Computed values

Task: estimate the r2SCAN+D4 result for Bi2Se2S [P2/m] (remark: doubtful: it includes the strain energy of another functional's geometry).
Answer: energy of mixing ΔE_mix (reference states: Bi2S3 and Bi2Se3, both in space group R-3m) 9.995 meV per atom